When a free-standing 0.35 nm thick (001) film of Ni2Si (Pnma, #62) (slab of 6 atomic planes cleaved to leave Ni 0.64 Å above the underlying Si plane on each face, conduction along [100] at 300 K) is calculated with RPBE on rescaled r²SCAN geometries (remark: not checked against measurements), the ballistic conductance per width G/W at -0.2 eV relative to the Fermi level is 3.38 G₀/nm, the ballistic conductance per width G/W at -0.1 eV relative to the Fermi level is 3.56 G₀/nm, the ballistic conductance per width G/W at +0.1 eV relative to the Fermi level is 2.48 G₀/nm and the ballistic conductance per width G/W at +0.2 eV relative to the Fermi level is 2.28 G₀/nm. We ran r²SCAN on a free-standing 1.22 nm thick (100) film of PtAl (P2_13, #198) (slab of 10 atomic layers ending in Al/Pt on each side, both truncated 0.92 Å above the next Al/Pt plane, 300 K, current flow along the in-plane <100> axis of lower conductance) (remark: not checked against measurements) and found that its G_ball/W is 4.91 G₀/nm, its specific ballistic conductance G_b/A is 0.312 ×10¹⁵ S/m², its ballistic conductance per unit area relative to bulk is 1.54 and its conductivity ratio σ/σ_bulk assuming equal, constant relaxation times is 1.51. We ran GGA-PBEsol on a free-standing 1.21 nm thick (100) film of Co (Fm-3m, #225) (at 300 K, for charge transport in the [001] direction in a slab of 7 atomic planes) (remark: not checked against measurements) and found that its G_ball/W is 22.8 G₀/nm, its specific ballistic conductance G_b/A is 1.46 ×10¹⁵ S/m², its ballistic conductance per unit area relative to bulk is 0.837, its conductivity ratio σ/σ_bulk assuming equal, constant relaxation times is 0.849 and its relative contribution of the majority spin channel to the total ballistic conductance is 35 %. We ran RPBE on rescaled r²SCAN geometries on a free-standing 1.05 nm thick (100) film of IrAl (Pm-3m) (7 atomic layers, both faces Al-terminated, 300 K, current along [011]) (remark: not checked against measurements) and found that its ballistic conductance per width G/W at -0.2 eV relative to the Fermi level is 5.61 G₀/nm, its ballistic conductance per width G/W at -0.1 eV relative to the Fermi level is 5.91 G₀/nm, its ballistic conductance per width G/W at +0.1 eV relative to the Fermi level is 7.65 G₀/nm and its ballistic conductance per width G/W at +0.2 eV relative to the Fermi level is 9.07 G₀/nm. We ran RPBE on rescaled r²SCAN geometries on a free-standing 0.83 nm thick (111) film of Cu (Fm-3m, #225) (at 300 K, for charge transport in the [10-1] direction in a slab of 4 atomic planes) (remark: not checked against measurements) and found that its ballistic conductance per width G/W at -0.2 eV relative to the Fermi level is 12.5 G₀/nm, its ballistic conductance per width G/W at -0.1 eV relative to the Fermi level is 12.6 G₀/nm, its ballistic conductance per width G/W at +0.1 eV relative to the Fermi level is 12.9 G₀/nm and its ballistic conductance per width G/W at +0.2 eV relative to the Fermi level is 13.0 G₀/nm. When a free-standing 0.73 nm thick (110) film of Au (Fm-3m, #225) (at 300 K, for charge transport in the [001] direction in a slab of 5 atomic planes) is calculated with PBEsol on rescaled r²SCAN geometries (remark: not checked against measurements), the G_ball/W is 7.18 G₀/nm, the specific ballistic conductance G_b/A is 0.771 ×10¹⁵ S/m², the ballistic conductance per unit area relative to bulk is 0.873 and the conductivity ratio σ/σ_bulk assuming equal, constant relaxation times is 0.735. We ran r²SCAN on a free-standing 1.9 nm thick (110) film of RuAl (Pm-3m, #221) (at 300 K, for charge transport in the [1-10] direction in a slab of 9 atomic planes) (remark: not checked against measurements; magnetic here, unlike the bulk, perhaps spuriously; functionals differ widely on its moments) and found that its G_ball/W is 22.7 G₀/nm, its specific ballistic conductance G_b/A is 0.927 ×10¹⁵ S/m², its ballistic conductance per unit area relative to bulk is 0.681, its conductivity ratio σ/σ_bulk assuming equal, constant relaxation times is 0.551 and its relative contribution of the majority spin channel to the total ballistic conductance is 46 %. When a free-standing 0.68 nm thick (110) film of WSi2 (I4/mmm) (3 atomic layers, with 5.6 N atoms/nm² adsorbed in an ordered layer on the top face, 300 K, current along [1-10]) is calculated with r²SCAN (remark: not checked against measurements), the G_ball/W is 5.85 G₀/nm, the specific ballistic conductance G_b/A is 0.665 ×10¹⁵ S/m², the ballistic conductance per unit area relative to bulk is 5.07, the conductivity ratio σ/σ_bulk assuming equal, constant relaxation times is 2.29 and the G_bal/G_bal,clean along the same crystal direction is 0.836. We ran PBEsol on rescaled r²SCAN geometries on a free-standing 1.75 nm thick (0001) film of MoP (P-6m2) (11 atomic layers, both faces Mo-terminated, with 5.5 F atoms/nm² adsorbed in an ordered layer on the top face, 300 K, current along [11-20]) (remark: not checked against measurements) and found that its G_ball/W is 12.7 G₀/nm, its specific ballistic conductance G_b/A is 0.566 ×10¹⁵ S/m², its ballistic conductance per unit area relative to bulk is 0.901, its conductivity ratio σ/σ_bulk assuming equal, constant relaxation times is 0.515 and its G_bal/G_bal,clean along the same crystal direction is 0.907. We ran GGA-PBEsol on a free-standing 2.99 nm thick (110) film of CoAl (Pm-3m) (15 atomic layers, 300 K, current along [1-10]) (remark: not checked against measurements) and found that its ballistic conductance per width G/W at -0.2 eV relative to the Fermi level is 15.5 G₀/nm, its ballistic conductance per width G/W at -0.1 eV relative to the Fermi level is 13.9 G₀/nm, its ballistic conductance per width G/W at +0.1 eV relative to the Fermi level is 17.2 G₀/nm and its ballistic conductance per width G/W at +0.2 eV relative to the Fermi level is 22.9 G₀/nm. When a free-standing 0.93 nm thick (111) film of NiSi2 (Fm-3m, #225) (slab of 9 atomic planes cleaved to leave Si 0.78 Å above the underlying Ni plane on each face, conduction along [1-21] at 300 K) is calculated with RPBE on rescaled r²SCAN geometries (remark: not checked against measurements), the G_ball/W is 7.38 G₀/nm, the specific ballistic conductance G_b/A is 0.603 ×10¹⁵ S/m², the ballistic conductance per unit area relative to bulk is 0.972 and the conductivity ratio σ/σ_bulk assuming equal, constant relaxation times is 0.907. We ran PBEsol + non-self-consistent spin-orbit coupling on rescaled r²SCAN geometries on a free-standing 1.17 nm thick (110) film of Ta (Im-3m, #229) (5 atomic layers thick, top surface covered by an ordered oxygen overlayer at 6.5 atoms nm⁻², T = 300 K, current ∥ [001]) (remark: not checked against measurements) and found that its G_ball/W is 20.8 G₀/nm, its specific ballistic conductance G_b/A is 1.39 ×10¹⁵ S/m², its ballistic conductance per unit area relative to bulk is 0.744, its conductivity ratio σ/σ_bulk assuming equal, constant relaxation times is 0.550 and its G_bal/G_bal,clean along the same crystal direction is 0.823.